Simulation summary

RPBE//rev-vdW-DF2 run on BH2F* dissociation to BHF* + H* at the (0001) surface of ruthenium (remark: a reactant or product has no intact minimum) finished: transition-state energy relative to the gas-phase reactant = -1.54 eV
optB88-vdW//rev-vdW-DF2 run on HCOOH* → COOH* + H* on Mo(110) precovered with 5.3 Br/nm², periodic surface cell of 1.12 square nanometres (remark: the same calculation in rev-vdW-DF2 missed its lab check on clean surfaces' barriers; the barrier may be too high, as the path starts above the reactants' lowest state; the layer rearranges into a higher form than its reference, and a lower one may exist; any barrier to entering the layer is left out) finished: transition-state energy relative to the gas-phase reactant = -0.60 eV